MACE-MPA-0 (machine-learned potential) gives PdCo3V12 (Fm-3) a volume per atom of 13 Å³ per atom.